rhombohedral InGeSe in R-3m by AMSET without the carriers' screening of phonons (r2SCAN's bands fitted to HSE06's, with spin-orbit coupling) => AMSET carrier mobility at an n-type doping level of 10¹⁹ cm⁻³ and T = 600 K 410 cm²/(V s)